Simulation summary

Formula	Space group	System	Functional	Remark	Result
Ge-I	-	In–H defect pair (In_Ge–H_i), at the experimental lattice constant, q = 0, point group Cs	HSE06	the cell may be too small	length of the H–Ge bond at the defect center in a supercell of 64 lattice sites with single-k-point sampling 1.567 angstrom
zinc-blende SiGe	-	vacancy–H defect pair (v_Si–H_i), atomically ordered alloy, C_3v-symmetric defect with q = +1	r²SCAN	the cell may be too small	length of the H–Ge bond at the defect center in a supercell of 64 lattice sites with single-k-point sampling 1.537 angstrom; total spin magnetic moment 0 μ_B
alpha-Al2O3	-	Ge–H defect pair (Ge_Al–H_i), q = 0, point group C3	r²SCAN	-	d(H–Ge) at the defect 1.485 angstrom; total spin magnetic moment 0 μ_B
β-Ga2O3	C2/m	Ge on Ga's site next to interstitial H, charge 0, at a 4-fold site of Ga, C1 symmetry	r²SCAN	-	d(H–Ge) at the defect 1.570 angstrom; total spin magnetic moment 0 μ_B